Mn atom inserted into amorphous Si2N2O, E_F halfway between the valence and conduction band edges by DD-PBE0 on r2SCAN geometries (remark: not checked against measurements; a learned potential made the glass; no lower charge was tried; the guest binds to a flaw of the glass in some cells; this method may prefer other sites) → thermodynamically stable charge state 0.00 e
Ir atom inserted into amorphous ZrSiO4, E_F halfway between the valence and conduction band edges by r2SCAN+rVV10 on r2SCAN geometries (remark: not checked against measurements; a learned potential made the glass) → thermodynamically stable charge state 1 e
an extra Ir atom in amorphous In2O3, Fermi level at mid-gap by PBEsol on r2SCAN geometries (remark: not checked against measurements; a learned potential made the glass; no lower charge was tried; the cell was lower at charge 0, +1, +2 and +3, which isn't counted) → thermodynamically stable charge state -1 e
Ta atom inserted into amorphous InGaZnO4, E_F halfway between the valence and conduction band edges by DD-PBE0 on r2SCAN geometries (remark: not checked against measurements; a learned potential made the glass; the cell was lower at charge +4, which isn't counted) → thermodynamically stable charge state 5 e
additional Y atom in organosilicate glass (SiCOH) containing one CH3 group for every three Si, E_F halfway between the valence and conduction band edges by r²SCAN (remark: not checked against measurements; the glass is a bond-switching model; a higher charge may be more stable) → thermodynamically stable charge state 1 e